With r2SCAN+rVV10, we obtain for ordered W0.5Mo0.5SeS (#187) an avg. Bader vol. (W) of 13.9 Å^3, an avg. Bader vol. (Mo) of 12.7 Å^3, an avg. Bader vol. (Se) of 23.1 Å^3 and an avg. Bader vol. (S) of 21.6 Å^3.

Calculations on Pd3Cu2Au3 (#71) with DFT-r2SCAN yield an avg. Bader vol. (Pd) of 15.3 Å^3, an avg. Bader vol. (Cu) of 10.8 Å^3 and an avg. Bader vol. (Au) of 17.5 Å^3.

Calculations on Tl2CoF4 (C2/m) with r2SCAN+U yield an avg. Bader vol. (Tl) of 27.5 Å^3, an avg. Bader vol. (Co) of 8.8 Å^3 and an avg. Bader vol. (F) of 13.4 Å^3.

Calculations on Tl2CuBrCl3 (#65) with r2SCAN+U+rVV10 yield an avg. Bader vol. (Tl) of 29.8 Å^3, an avg. Bader vol. (Cu) of 10.4 Å^3, an avg. Bader vol. (Br) of 28.6 Å^3 and an avg. Bader vol. (Cl) of 26.7 Å^3.

Calculations on dihafnium silicide (#194) with DFT-r2SCAN yield an avg. Bader vol. (Hf) of 16.2 Å^3 and an avg. Bader vol. (Si) of 22.2 Å^3.

With r2SCAN+rVV10, we obtain for Fr2LiLaI6 (#225) an avg. Bader vol. (Fr) of 48.1 Å^3, an avg. Bader vol. (Li) of 4.1 Å^3, an avg. Bader vol. (La) of 22.4 Å^3 and an avg. Bader vol. (I) of 53.5 Å^3.

Calculations on GaUCl6 (#12) with r2SCAN+rVV10 yield an avg. Bader vol. (Ga) of 22.4 Å^3, an avg. Bader vol. (U) of 17.4 Å^3 and an avg. Bader vol. (Cl) of 32.5 Å^3.

Calculations on LiMnO(PO4) (#2) with r2SCAN+U yield an avg. Bader vol. (Li) of 3.2 Å^3, an avg. Bader vol. (Mn) of 6.5 Å^3, an avg. Bader vol. (P) of 2.7 Å^3 and an avg. Bader vol. (O) of 13.4 Å^3.

Calculations on SrAu2InGa (#129) with DFT-r2SCAN yield an avg. Bader vol. (Sr) of 20.0 Å^3, an avg. Bader vol. (Au) of 28.4 Å^3, an avg. Bader vol. (In) of 22.1 Å^3 and an avg. Bader vol. (Ga) of 17.8 Å^3.

Calculations on AgInSn (Ima2) with DFT-r2SCAN yield an avg. Bader vol. (Ag) of 19.9 Å^3, an avg. Bader vol. (In) of 23.1 Å^3 and an avg. Bader vol. (Sn) of 25.9 Å^3.

With DFT-r2SCAN, we obtain for ErMo6Se8 (#148) an avg. Bader vol. (Er) of 16.6 Å^3, an avg. Bader vol. (Mo) of 14.1 Å^3 and an avg. Bader vol. (Se) of 25.6 Å^3.

With DFT-r2SCAN, we obtain for Ti5NbFe4 (P4/mmm) an avg. Bader vol. (Ti) of 9.9 Å^3, an avg. Bader vol. (Nb) of 21.1 Å^3 and an avg. Bader vol. (Fe) of 16.4 Å^3.